Computed values

ordered In0.5Ga0.25Al0.25N [Pm], arsenic dopant on a nitrogen site (site 4 of 4), 1 in 16 by HSE06@PBE -> calculated largest spacing between adjacent energy levels near the Fermi level 1.554 eV, calculated HOMO-LUMO gap 1.554 eV
CrGaO3 [R3c] by HSE06 hybrid DFT -> calculated largest spacing between adjacent energy levels near the Fermi level 4.395 eV, calculated HOMO-LUMO gap 4.395 eV, max. atomic spin moment m_s 2.899 μ_B